Simulation summary

InAl3As4 (P-43m), Te_As, an ordered alloy | r²SCAN with HSE06 band edges (remark: this method missed its lab check) | most positive stable charge state: 1 e | lowest stable defect charge state: 0.00 e
As2Se3 (diarsenic triselenide) (C2/m), Pd_As, on the 4i site with 3 Se neighbours at a mean 2.47 Å | r²SCAN+rVV10 with HSE06 band edges (remark: a charge may not be stable; a further charge may be stable; this method missed its lab check) | most positive stable charge state: 1 e
1T-HfS2 (P-3m1), B on S's site | HSE06 (remark: a further charge may be stable) | most positive stable charge state: 5 e
MgZnSe2 (P-4m2), N_Se, an ordered alloy | r²SCAN+rVV10 with HSE06 band edges (remark: a further charge may be stable; this method missed its lab check) | most positive stable charge state: 0.00 e | lowest stable defect charge state: -1 e